First-principles data

Q: What does SevenNet-l3i5 (machine-learned potential) give for orthorhombic Bi<sub>3</sub>YO<sub>4</sub>Se<sub>2</sub> (Amm2)?
A: The transverse sound velocity v<sub>t</sub> of the polycrystalline aggregate is 1.772 km s⁻¹ and the elastic-constant Debye temperature T<sub>D</sub> is 222.4 K.